Simulation summary

| formula | space group | case | method | remark | result |
|---|---|---|---|---|---|
| Sc$_{8}$As$_{3}$SeS$_{4}$ | R$\bar{3}$m, rhombohedral | I at the S position (IS) (site 1 of 2), 1 in 8 | LDA | doubtful: it includes the strain energy of another functional's geometry | substitution energy 3.11 eV |
| Hf$_{3}$Co$_{2}$Au$_{3}$(10$\bar{1}$0) surface | P$\bar{6}$2m, hexagonal | 6.0 Å film | GGA-PBEsol | - | work function 3.98 eV |
| cubic RuScBa2O6 | #225 | substitutional Eu on the Ba site (EuBa), substituted fraction x = 1/6 | GGA-PBEsol | not the ground state | substitution energy -0.23 eV |
| Sr$_{2}$Ag$_{2}$ZrSe$_{5}$ | C2/m, monoclinic | - | r²SCAN | - | electron effective mass 0.45 electron masses |
| Ca$_{8}$Mg$_{3}$Zn$_{3}$ | Amm2, orthorhombic | - | GGA-PBEsol | - | calculated band gap 0.00 eV |
| CoNi$_{5}$(010) surface | Cmmm, orthorhombic | 10.4 Å film | HSEsol | doubtful: the run may have ended in a false, metastable or unconverged electronic or spin state | density of states within about 0.2 eV of the Fermi level 0.323 states/eV per atom; spin polarisation near the Fermi level -11.24 %; largest spin moment on one atom 2.133 μB |
| CrFCl$_{2}$ | Immm, orthorhombic | Br at the Cl position (BrCl), 1 in 16 | r²SCAN+rVV10 | - | net spin moment of the cell 0.000 μB; largest spin moment on one atom 2.527 μB |
| BaSrBi$_{2}$O$_{6}$ | Cm, monoclinic | - | HSE | - | volume 16.0 Å³ per atom |